Relaxed structures from a DFT study of SiH3Cl adsorbed on Ru/Si-terminated CsCl-type RuSi(110) precovered with 12.3 F per nm²

They can include metastable forms and reference structures, such as a clean host or a free molecule. Learned potentials proposed many of the starting structures, and made any amorphous part.

A slab (ClF12H3Ru32Si33), relaxed in rev-vdW-DF2 with the first 32 atoms held:
81
Lattice="10.1525 0 0 -3.3842 9.5719 0 0 0 25" pbc="T T F"
Ru 0.846 1.196 6
Si 3.384 1.196 6
Ru 5.922 1.196 6
Si 8.46 1.196 6
Si 0 3.59 6
Ru 2.538 3.59 6
Si 5.076 3.59 6
Ru 7.614 3.59 6
Ru -0.846 5.982 6
Si 1.692 5.982 6
Ru 4.23 5.982 6
Si 6.768 5.982 6
Si -1.692 8.375 6
Ru 0.846 8.375 6
Si 3.384 8.375 6
Ru 5.922 8.375 6
Si 0 0 8.072
Ru 2.538 0 8.072
Si 5.076 0 8.072
Ru 7.614 0 8.072
Ru -0.846 2.393 8.072
Si 1.692 2.393 8.072
Ru 4.23 2.393 8.072
Si 6.768 2.393 8.072
Si -1.692 4.786 8.072
Ru 0.846 4.786 8.072
Si 3.384 4.786 8.072
Ru 5.922 4.786 8.072
Ru -2.538 7.179 8.072
Si 0 7.179 8.072
Ru 2.538 7.179 8.072
Si 5.076 7.179 8.072
Ru 5.926 1.225 10.003
Ru 2.529 3.581 10.041
Ru 7.626 3.61 9.996
Ru -0.857 5.98 10.027
Ru 0.86 8.394 10.006
Ru 5.938 8.359 10.043
Ru 0.818 1.161 10.118
Ru 4.201 5.946 10.105
Si 3.423 8.329 10.132
Si -1.659 8.356 10.07
Si 8.427 1.177 10.184
Si 0.002 3.486 10.195
Si 5.066 3.57 10.167
Si 1.598 5.984 10.24
Si 3.319 1.175 10.281
Si 6.689 6.019 10.268
Si -1.665 4.904 12.037
Ru 4.123 9.489 12.038
Si 6.67 2.187 12.144
Ru 4.314 2.303 12.116
Ru 0.814 4.643 12.057
Ru 6.057 4.617 12.116
Ru 2.387 7.215 12.092
Ru -2.465 7.261 12.116
Ru 9.01 2.493 12.159
Si 3.386 4.748 12.222
Ru -0.84 9.422 12.182
Si 10.087 0.136 12.4
Si 1.623 9.454 12.71
F -0.616 7.523 13.838
H -0.694 2.618 13.892
F 3.366 4.968 13.859
Si 0.888 6.767 13.892
Si 6.202 6.926 13.933
F 4.709 7.614 13.861
Si 2.532 1.421 13.995
F 1.485 2.655 14.002
F 9.97 0.166 14.065
F 5.259 0.068 14.326
F 0.348 5.246 14.295
F 5.822 5.354 14.306
F 3.886 2.328 14.354
H 7.56 1.352 15.05
Si 8.438 2.543 15.086
H 7.702 3.827 15.161
F 1.456 7.183 15.321
F 6.804 7.366 15.343
F 2.311 0.638 15.364
Cl -0.411 2.413 16.654

A slab (ClF12H3Ru32Si33), relaxed in rev-vdW-DF2 with the first 32 atoms held:
81
Lattice="10.1525 0 0 -3.3842 9.5719 0 0 0 25" pbc="T T F"
Ru 0.846 1.196 6
Si 3.384 1.196 6
Ru 5.922 1.196 6
Si 8.46 1.196 6
Si 0 3.59 6
Ru 2.538 3.59 6
Si 5.076 3.59 6
Ru 7.614 3.59 6
Ru -0.846 5.982 6
Si 1.692 5.982 6
Ru 4.23 5.982 6
Si 6.768 5.982 6
Si -1.692 8.375 6
Ru 0.846 8.375 6
Si 3.384 8.375 6
Ru 5.922 8.375 6
Si 0 0 8.072
Ru 2.538 0 8.072
Si 5.076 0 8.072
Ru 7.614 0 8.072
Ru -0.846 2.393 8.072
Si 1.692 2.393 8.072
Ru 4.23 2.393 8.072
Si 6.768 2.393 8.072
Si -1.692 4.786 8.072
Ru 0.846 4.786 8.072
Si 3.384 4.786 8.072
Ru 5.922 4.786 8.072
Ru -2.538 7.179 8.072
Si 0 7.179 8.072
Ru 2.538 7.179 8.072
Si 5.076 7.179 8.072
Ru 0.848 1.182 9.977
Ru 2.551 3.592 9.978
Ru 7.63 3.607 10.024
Ru -0.857 5.962 10.023
Ru 4.235 5.969 10.032
Ru 5.936 8.375 10.032
Ru 5.894 1.206 10.087
Si 0.031 3.567 10.095
Ru 0.829 8.399 10.087
Si 3.321 1.242 10.152
Si 8.411 1.179 10.197
Si 5.07 3.576 10.2
Si 1.692 6.034 10.197
Si 3.474 8.31 10.22
Si -1.683 8.385 10.2
Si 6.718 6.018 10.309
Si 5.047 0.022 12.046
Ru -0.816 2.319 12.052
Ru 5.906 4.684 12.143
Ru 0.922 4.784 12.052
Ru 2.582 7.133 12.096
Ru -2.446 7.225 12.143
Ru 4.285 9.544 12.095
Ru 2.349 0.222 12.195
Ru 3.954 2.498 12.199
Si -1.556 4.688 12.363
Si 1.495 2.534 12.774
Si 3.487 4.812 12.784
Si 6.779 9.468 12.783
Si 5.856 6.627 13.48
F 4.468 7.607 13.536
H 4.542 2.512 13.776
H -0.843 9.232 13.77
F 8.389 4.832 14.025
Si 8.094 2.251 14.085
F 6.651 3.032 14.063
Si 0.572 5.978 14.085
F -0.65 7.073 14.067
Si 3.514 1.103 14.2
F 7.51 0.709 14.269
F 1.827 7.046 14.269
F 1.225 2.725 14.378
F 3.459 4.953 14.416
F 6.644 9.445 14.415
F 6.075 6.475 15.051
Cl 4.995 0.062 15.193
H 2.773 1.617 15.36
F 8.704 2.535 15.519
F 0.509 5.307 15.519

A slab (ClF12H3Ru32Si33), relaxed in rev-vdW-DF2 with the first 32 atoms held:
81
Lattice="10.1525 0 0 -3.3842 9.5719 0 0 0 25" pbc="T T F"
Ru 0.846 1.196 6
Si 3.384 1.196 6
Ru 5.922 1.196 6
Si 8.46 1.196 6
Si 0 3.59 6
Ru 2.538 3.59 6
Si 5.076 3.59 6
Ru 7.614 3.59 6
Ru -0.846 5.982 6
Si 1.692 5.982 6
Ru 4.23 5.982 6
Si 6.768 5.982 6
Si -1.692 8.375 6
Ru 0.846 8.375 6
Si 3.384 8.375 6
Ru 5.922 8.375 6
Si 0 0 8.072
Ru 2.538 0 8.072
Si 5.076 0 8.072
Ru 7.614 0 8.072
Ru -0.846 2.393 8.072
Si 1.692 2.393 8.072
Ru 4.23 2.393 8.072
Si 6.768 2.393 8.072
Si -1.692 4.786 8.072
Ru 0.846 4.786 8.072
Si 3.384 4.786 8.072
Ru 5.922 4.786 8.072
Ru -2.538 7.179 8.072
Si 0 7.179 8.072
Ru 2.538 7.179 8.072
Si 5.076 7.179 8.072
Ru 0.861 1.173 9.982
Ru 2.512 3.555 10.042
Ru -0.83 5.962 10.037
Ru 4.215 5.95 10.008
Ru 5.923 8.389 10.034
Si 3.361 1.227 10.146
Ru 5.905 1.204 10.064
Si 0.004 3.549 10.106
Ru 7.635 3.606 10.073
Si 3.449 8.303 10.119
Ru 0.839 8.404 10.082
Si 5.11 3.584 10.187
Si 6.741 6.062 10.24
Si -1.662 8.39 10.175
Si 8.418 1.188 10.263
Si 1.671 6.025 10.265
Ru 2.646 7.215 12.047
Si 5.079 0.056 12.079
Ru -0.7 2.299 12.051
Ru 0.828 4.778 12.109
Ru 5.857 4.88 12.084
Ru -2.476 7.274 12.114
Ru 7.581 0.003 12.181
Ru 2.431 0.203 12.179
Ru 4.178 2.485 12.188
Si -1.646 4.722 12.209
Si 1.731 2.481 12.253
Si 3.543 4.929 12.704
Si 6.77 9.444 12.713
Si 5.827 6.746 13.508
F 4.469 7.753 13.678
H -0.692 9.118 13.706
F 1.416 3.24 13.775
F 7.98 4.583 13.779
H 4.12 2.611 13.912
Si 0.369 6.135 13.999
Si 7.624 1.392 14.122
F -1.024 7.008 14.075
Si 3.304 1.135 14.25
F 1.497 7.295 14.243
F 8.988 2.313 14.317
F 6.479 2.503 14.32
F 3.335 5.067 14.326
F 6.717 9.469 14.358
F 6.125 6.528 15.059
H 2.284 1.651 15.183
F 0.36 5.335 15.371
Cl 4.672 0.284 15.528
F 7.629 0.529 15.462

A slab (ClF12H3Ru32Si33), relaxed in rev-vdW-DF2 with the first 32 atoms held:
81
Lattice="10.1525 0 0 -3.3842 9.5719 0 0 0 25" pbc="T T F"
Ru 0.846 1.196 6
Si 3.384 1.196 6
Ru 5.922 1.196 6
Si 8.46 1.196 6
Si 0 3.59 6
Ru 2.538 3.59 6
Si 5.076 3.59 6
Ru 7.614 3.59 6
Ru -0.846 5.982 6
Si 1.692 5.982 6
Ru 4.23 5.982 6
Si 6.768 5.982 6
Si -1.692 8.375 6
Ru 0.846 8.375 6
Si 3.384 8.375 6
Ru 5.922 8.375 6
Si 0 0 8.072
Ru 2.538 0 8.072
Si 5.076 0 8.072
Ru 7.614 0 8.072
Ru -0.846 2.393 8.072
Si 1.692 2.393 8.072
Ru 4.23 2.393 8.072
Si 6.768 2.393 8.072
Si -1.692 4.786 8.072
Ru 0.846 4.786 8.072
Si 3.384 4.786 8.072
Ru 5.922 4.786 8.072
Ru -2.538 7.179 8.072
Si 0 7.179 8.072
Ru 2.538 7.179 8.072
Si 5.076 7.179 8.072
Ru 0.828 1.183 9.941
Ru 5.917 1.21 10.037
Ru 2.559 3.59 9.972
Ru 4.223 5.973 10.009
Ru 5.926 8.408 9.993
Si 3.348 1.214 10.125
Ru 7.701 3.606 10.134
Ru -0.861 5.982 10.072
Ru 0.86 8.421 10.11
Si 3.474 8.357 10.146
Si 8.417 1.23 10.219
Si 0.077 3.608 10.166
Si 5.095 3.585 10.197
Si 1.673 5.99 10.242
Si 6.661 5.997 10.191
Si -1.654 8.385 10.194
Ru 7.585 0.029 12.034
Ru -0.382 2.128 12.021
Ru 2.67 7.207 12.002
Ru 2.324 0.183 12.122
Ru 4.165 2.454 12.13
Ru 1.011 4.639 12.099
Ru 7.505 7.252 12.127
Ru 5.789 4.821 12.155
Si 8.294 4.94 12.164
Si 4.792 0.091 12.3
Si 3.398 4.861 12.784
Si 6.637 9.417 12.813
Si 1.913 2.491 12.976
F -1.326 4.311 13.595
Si 5.758 6.744 13.602
F 0.388 6.758 13.599
Si -0.919 7.759 13.579
F 4.349 7.675 13.706
F 6.979 1.536 13.836
F 1.726 9.06 13.825
Si 5.574 2.41 14.017
F 6.263 3.87 14.339
F 3.285 5.08 14.404
F 6.398 9.537 14.426
F 1.731 2.497 14.583
F -1.014 8.187 15.108
F 5.99 6.501 15.157
F 5.045 1.955 15.445
H 9.197 2.451 15.671
Cl 0.275 5 16.355
Si -1.014 3.433 16.786
H 7.766 3.989 16.915
H -0.569 2.807 18.057

A slab (ClF12H3Ru32Si33), relaxed in rev-vdW-DF2 with the first 32 atoms held:
81
Lattice="10.1525 0 0 -3.3842 9.5719 0 0 0 25" pbc="T T F"
Ru 0.846 1.196 6
Si 3.384 1.196 6
Ru 5.922 1.196 6
Si 8.46 1.196 6
Si 0 3.59 6
Ru 2.538 3.59 6
Si 5.076 3.59 6
Ru 7.614 3.59 6
Ru -0.846 5.982 6
Si 1.692 5.982 6
Ru 4.23 5.982 6
Si 6.768 5.982 6
Si -1.692 8.375 6
Ru 0.846 8.375 6
Si 3.384 8.375 6
Ru 5.922 8.375 6
Si 0 0 8.072
Ru 2.538 0 8.072
Si 5.076 0 8.072
Ru 7.614 0 8.072
Ru -0.846 2.393 8.072
Si 1.692 2.393 8.072
Ru 4.23 2.393 8.072
Si 6.768 2.393 8.072
Si -1.692 4.786 8.072
Ru 0.846 4.786 8.072
Si 3.384 4.786 8.072
Ru 5.922 4.786 8.072
Ru -2.538 7.179 8.072
Si 0 7.179 8.072
Ru 2.538 7.179 8.072
Si 5.076 7.179 8.072
Ru 5.924 1.233 10.004
Ru 2.533 3.584 10.04
Ru 7.611 3.615 10.006
Ru -0.86 5.973 10.027
Ru 0.857 8.393 10.004
Ru 5.933 8.357 10.049
Ru 0.822 1.146 10.106
Ru 4.202 5.946 10.109
Si 3.416 8.343 10.129
Si -1.656 8.351 10.066
Si 8.422 1.187 10.175
Si 0.029 3.502 10.168
Si 5.079 3.573 10.184
Si 1.602 6.006 10.244
Si 3.325 1.185 10.28
Si 6.69 6.011 10.273
Ru 0.828 4.664 12.047
Ru 4.1 9.514 12.03
Ru 4.314 2.309 12.119
Ru 9.119 2.471 12.063
Ru 6.076 4.625 12.141
Si -1.654 4.871 12.051
Ru -2.467 7.246 12.115
Ru 2.386 7.253 12.098
Si 6.713 2.22 12.176
Si 3.392 4.77 12.216
Ru -0.855 9.431 12.167
Si 10.085 0.013 12.285
Si 1.609 9.492 12.749
F 1.151 2.618 13.796
F 3.392 5.008 13.85
F -0.605 7.554 13.837
F 4.69 7.602 13.812
F 9.799 0.368 13.896
Si 2.295 1.443 13.913
Si 0.888 6.779 13.891
Si 6.194 6.943 13.925
F 3.589 2.406 14.299
F 0.335 5.272 14.302
F 5.861 5.38 14.348
F 5.156 0.133 14.366
F 2.012 0.746 15.316
F 1.517 7.192 15.293
F 6.763 7.499 15.304
H -3.26 9.338 17.414
Cl -0.776 7.826 17.624
Si -2.11 9.239 18.345
H 1.984 0.968 18.453
H -2.566 8.788 19.685

A slab (F12Ru32Si32), relaxed in rev-vdW-DF2 with the first 32 atoms held:
76
Lattice="10.1525 0 0 -3.3842 9.5719 0 0 0 25" pbc="T T F"
Ru 0.846 1.196 6
Si 3.384 1.196 6
Ru 5.922 1.196 6
Si 8.46 1.196 6
Si 0 3.59 6
Ru 2.538 3.59 6
Si 5.076 3.59 6
Ru 7.614 3.59 6
Ru -0.846 5.982 6
Si 1.692 5.982 6
Ru 4.23 5.982 6
Si 6.768 5.982 6
Si -1.692 8.375 6
Ru 0.846 8.375 6
Si 3.384 8.375 6
Ru 5.922 8.375 6
Si 0 0 8.072
Ru 2.538 0 8.072
Si 5.076 0 8.072
Ru 7.614 0 8.072
Ru -0.846 2.393 8.072
Si 1.692 2.393 8.072
Ru 4.23 2.393 8.072
Si 6.768 2.393 8.072
Si -1.692 4.786 8.072
Ru 0.846 4.786 8.072
Si 3.384 4.786 8.072
Ru 5.922 4.786 8.072
Ru -2.538 7.179 8.072
Si 0 7.179 8.072
Ru 2.538 7.179 8.072
Si 5.076 7.179 8.072
Ru 5.925 1.235 10.004
Ru 2.534 3.584 10.039
Ru 7.612 3.618 10.005
Ru -0.858 5.974 10.027
Ru 0.859 8.395 10.003
Ru 5.934 8.359 10.049
Ru 0.824 1.147 10.107
Ru 4.202 5.948 10.11
Si 3.414 8.343 10.133
Si -1.655 8.353 10.064
Si 8.422 1.188 10.174
Si 0.03 3.503 10.167
Si 5.079 3.575 10.184
Si 1.605 6.008 10.244
Si 3.326 1.188 10.28
Si 6.69 6.012 10.273
Ru 0.835 4.663 12.045
Ru 4.103 9.516 12.03
Ru 4.315 2.311 12.119
Ru 9.121 2.471 12.062
Ru 6.077 4.627 12.141
Si -1.651 4.871 12.05
Ru -2.466 7.249 12.113
Ru 2.386 7.251 12.105
Si 6.714 2.223 12.176
Si 3.396 4.772 12.221
Ru -0.849 9.427 12.166
Si 10.085 0.015 12.284
Si 1.614 9.492 12.748
F 1.162 2.613 13.797
F -0.624 7.533 13.831
F 4.706 7.612 13.832
F 9.81 0.375 13.895
Si 2.304 1.438 13.918
F 3.403 5.02 13.854
Si 0.884 6.784 13.897
Si 6.207 6.949 13.933
F 3.595 2.406 14.303
F 0.357 5.262 14.292
F 5.17 0.138 14.363
F 5.876 5.386 14.356
F 2.028 0.73 15.315
F 1.448 7.213 15.323
F 6.797 7.501 15.306
